Crystal  Symmetry  Functional  Remark  Electron effective mass m* [m0]
Cd3BeS3Te  P3m1  HISS  -  0.20
Cu<sub>2</sub>GaScS<sub>4</sub>  I-42m, no. 121  r²SCAN  -  0.87
CdSn<sub>4</sub>S<sub>5</sub>  I4, no. 79  r²SCAN  doubtful: this method may have relaxed the cell to another structure than the given one  0.26
Ca2AsPS6  R3  rVV10  -  0.95